AlN (aluminum nitride), Li–vacancy defect pair (Li_Al–V_N), charge -2, spin 1/2, about Cs symmetry, nucleus: N with 3 Al at 1.83 Å and 1 Li at 2.02 Å, 4.87 Å from the atom with the most spin / r2SCAN on HSE06 geometries (remark: in a test radical the isotropic part was over 25% off the all-electron value) / a_iso(¹⁴N) 3.37 MHz / ¹⁴N dipolar HFCC A_dip (A∥ = A_iso + 2A_dip) 0.28 MHz
GaP (gallium phosphide), N–S defect pair (N_P–S_P), charge 0, spin 1/2, about Cs symmetry, nucleus: N with 4 Ga at 2.03 to 2.05 Å, part of the defect, 2.05 Å from the atom with the most spin / PBEsol on HSE06 geometries (remark: this charge is never the stable one) / a_iso(¹⁴N) 128 MHz / ¹⁴N dipolar HFCC A_dip (A∥ = A_iso + 2A_dip) 1.14 MHz / quadrupolar coupling constant CQ for nitrogen-14 -0.19 MHz / ∫(ρ↑ − ρ↓) dV over the atom's Voronoi cell 0.085 electrons
GaN (gallium nitride), In–Li defect pair (In_Ga–Li_Ga), charge 0, spin 1, about C1 symmetry, nucleus: N with 3 Ga at 1.94 to 1.95 Å and 1 Li at 2.24 Å, 3.55 Å from the atom with the most spin / PBEsol on HSE06 geometries / a_iso(¹⁴N) 7.44 MHz / ¹⁴N dipolar HFCC A_dip (A∥ = A_iso + 2A_dip) 10.6 MHz / quadrupolar coupling constant CQ for nitrogen-14 1.47 MHz / ∫(ρ↑ − ρ↓) dV over the atom's Voronoi cell 0.481 electrons
h-boron nitride, Be–C defect pair (Be_B–C_B), at the measured lattice, charge -1, spin 1/2, about Cs symmetry, nucleus: N with 1 C at 1.42 Å and 2 B at 1.44 to 1.48 Å, 1.42 Å from the atom with the most spin / PBEsol on HSE06 geometries / a_iso(¹⁴N) -5.82 MHz / ¹⁴N dipolar HFCC A_dip (A∥ = A_iso + 2A_dip) 0.57 MHz / quadrupolar coupling constant CQ for nitrogen-14 2.17 MHz / ∫(ρ↑ − ρ↓) dV over the atom's Voronoi cell 0.020 electrons
monoclinic HfO2 in P21/c, N on O's site next to Ti on Hf's site, charge 0, spin 1/2, on the O site with 3 Hf at a mean 2.08 Å, about C1 symmetry, nucleus: N with 1 Ti at 1.95 Å and 2 Hf at 2.16 to 2.22 Å, part of the defect and with the most spin / PBEsol on HSE06 geometries (remark: this charge is never the stable one) / a_iso(¹⁴N) 14.1 MHz / ¹⁴N dipolar HFCC A_dip (A∥ = A_iso + 2A_dip) 31.8 MHz / quadrupolar coupling constant CQ for nitrogen-14 5.65 MHz / ∫(ρ↑ − ρ↓) dV over the atom's Voronoi cell 0.746 electrons
sinoite (disilicon dinitride oxide), N–O defect pair (N_O–O_N), charge +1, spin 1/2, about C1 symmetry, nucleus: N with 3 Si at 1.69 to 1.74 Å, 2.78 Å from the atom with the most spin / HSE06 / a_iso(¹⁴N) 1.23 MHz / ¹⁴N dipolar HFCC A_dip (A∥ = A_iso + 2A_dip) 1.89 MHz / quadrupolar coupling constant CQ for nitrogen-14 -2.07 MHz / η 0.17 / ∫(ρ↑ − ρ↓) dV over the atom's Voronoi cell 0.029 electrons / local s-channel spin population (PAW-sphere projection) 0.001 electrons
beta-silicon nitride, Ag replacing Si (Ag_Si), charge -1, spin 1, about Cs symmetry, nucleus: N with 2 Si at 1.67 to 1.68 Å and 1 Ag at 2.08 Å, 2.08 Å from the atom with the most spin / DD-PBE0 on HSE06 geometries / a_iso(¹⁴N) 22.3 MHz / ¹⁴N dipolar HFCC A_dip (A∥ = A_iso + 2A_dip) 10.2 MHz / ∫(ρ↑ − ρ↓) dV over the atom's Voronoi cell 0.399 electrons